{"compound": "Li2MgH4", "space_group": "Pbam", "method": "DFT-r2SCAN", "mass of H2 liberated in step 1 per unit mass of starting material [%]": 4.78}
{"compound": "Na2NiH5", "space_group": "P4/nmm", "method": "DFT-r2SCAN", "mass of H2 liberated in step 1 per unit mass of starting material [%]": 2.76}
{"compound": "SrNiH3", "space_group": "Pm-3m", "method": "DFT-r2SCAN", "mass of H2 liberated in step 1 per unit mass of starting material [%]": 0.68}
{"compound": "LiMgAlH6", "space_group": "R3", "method": "DFT-r2SCAN", "mass of H2 liberated in step 1 per unit mass of starting material [%]": 3.14}
{"compound": "Ca2RuH4", "space_group": "Cmcm", "method": "DFT-r2SCAN", "mass of H2 liberated in step 1 per unit mass of starting material [%]": 2.18}
{"compound": "K2LiRuH6", "space_group": "P-3m1", "method": "DFT-r2SCAN", "mass of H2 liberated in step 1 per unit mass of starting material [%]": 1.31}
{"compound": "NaNi4H8", "space_group": "C2/m", "method": "DFT-r2SCAN", "mass of H2 liberated in step 1 per unit mass of starting material [%]": 0.38}
{"compound": "NaFeAlH6", "space_group": "F-43m", "method": "DFT-r2SCAN", "mass of H2 liberated in step 1 per unit mass of starting material [%]": 3.60}
{"compound": "BaNiH4", "space_group": "Cmcm", "method": "DFT-r2SCAN", "mass of H2 liberated in step 1 per unit mass of starting material [%]": 0.50}
{"compound": "MgAlH5", "space_group": "C2221", "method": "DFT-r2SCAN", "mass of H2 liberated in step 1 per unit mass of starting material [%]": 5.37}
{"compound": "LiPdH3", "space_group": "Pm-3m", "method": "DFT-r2SCAN", "mass of H2 liberated in step 1 per unit mass of starting material [%]": 0.87}